[r²SCAN] Nb3WV2C6 [Pm], neutral C vacancy (site 5 of 6), 24-atom cell: mean outward displacement of first-shell atoms from the defect site = 0.069 Å, largest displacement of a host atom = 0.245 Å
[r2SCAN+D3(BJ)] ordered In0.5Ga0.5Se [No. 156], neutral V_Se (site 4 of 4), 32 atoms per supercell: mean outward displacement of first-shell atoms from the defect site = -0.251 Å, largest displacement of a host atom = 0.260 Å
[r²SCAN] Zr3Pt4Sb4 [No. 121], neutral V_Zr (site 1 of 2), 33 atoms per supercell: mean outward displacement of first-shell atoms from the defect site = 0.001 Å, largest displacement of a host atom = 0.061 Å
[r²SCAN] Cd2HgZn5S8 [No. 1], neutral V_Zn (site 1 of 5), 32 atoms per supercell: mean outward displacement of first-shell atoms from the defect site = -0.005 Å, largest displacement of a host atom = 0.119 Å
[r²SCAN] ordered Rb0.8K0.2H [No. 166], neutral V_H (site 2 of 3), 40 atoms per supercell: mean outward displacement of first-shell atoms from the defect site = 0.098 Å, largest displacement of a host atom = 0.101 Å
[r²SCAN] ordered In0.375Ga0.625Sb [No. 156], neutral V_Sb (site 8 of 8), 48 atoms per supercell: mean outward displacement of first-shell atoms from the defect site = -0.370 Å, largest displacement of a host atom = 0.619 Å
[r²SCAN] HfZr2TaN4 [No. 187], neutral Zr_Hf, 32 atoms per supercell: mean outward displacement of first-shell atoms from the defect site = 0.020 Å, largest displacement of a host atom = 0.021 Å
[r²SCAN] SrCoSi [No. 129], neutral Si_Co, 24 atoms per supercell: mean outward displacement of first-shell atoms from the defect site = 0.146 Å, largest displacement of a host atom = 0.164 Å